DFT results

[r²SCAN] LiBH4 [P-421m]: net moment = 0.00 μB per atom
[r²SCAN] NbV₃Cr₄Al₄ [P4mm, tetragonal]: shear modulus = 92 GPa, Young's modulus = 221 GPa
[r2SCAN+rVV10] AlGeBi [Pmm2, orthorhombic]: density = 7.32 g/cm³, energy above competing phases = 79 meV/atom, cohesive energy = 3.37 eV/atom, states at Fermi level = 0.32 per eV per atom
[r2SCAN+U, with HSE06's ε∞] spinel cobalt chromite: highest vibration at Γ, with the longitudinal shift = 712 cm⁻¹